{"compound": "BaInBi4", "space_group": "F-43m", "system": "Mg substituting for In, 1 in 4", "method": "PET-OMAD-S (machine-learned potential)", "substitution energy [eV]": 0.23}